Simulation summary

Formula  Symmetry  Case  Theory  Result
(101)-oriented CeTeCl surface  Pnma  Cl-terminated, with Ce beneath  r2SCAN+rVV10  filled surface-state level above E_v 0.41 eV; isotropic surface stress f (tensile positive) 1.0 N/m
La6WO12  R-3  (21-34) surface, ending in 2 O over La6WO8  r2SCAN  filled surface-state level above E_v 0.54 eV; isotropic surface stress f (tensile positive) 0.2 N/m
geikielite (TiMgO3)  -  (10-14) face, O-terminated, with 2 O beneath  r2SCAN  filled surface-state level above E_v 0.42 eV; isotropic surface stress f (tensile positive) 1.5 N/m
rutile MgF2  P42/mnm  (110) surface, ending in F over Mg2F2  r2SCAN  filled surface-state level above E_v 0.97 eV; energy of the lowest unoccupied surface state below the CBM 0.13 eV; isotropic surface stress f (tensile positive) 0.6 N/m
MnSeO3  P21/c  (011) surface, ending in O over Mn and SeO2  r2SCAN+U  filled surface-state level above E_v 0.26 eV; energy of the lowest unoccupied surface state below the CBM 0.35 eV; isotropic surface stress f (tensile positive) 0.1 N/m
FeSnF4  P-1  (100) surface, ending in half a plane of Fe over F  r2SCAN+U  filled surface-state level above E_v 0.20 eV; isotropic surface stress f (tensile positive) -1.2 N/m
(001)-oriented UNaO3 surface  Pnma  terminated by 2 O, with O beneath  r2SCAN+U  filled surface-state level above E_v 0.35 eV; isotropic surface stress f (tensile positive) 0.3 N/m
(11-1)-oriented WCaF5 surface  C2/c  terminated by a half-occupied layer of W, with 2 F beneath  r2SCAN+U  filled surface-state level above E_v 0.21 eV; energy of the lowest unoccupied surface state below the CBM 1.79 eV; isotropic surface stress f (tensile positive) 0.3 N/m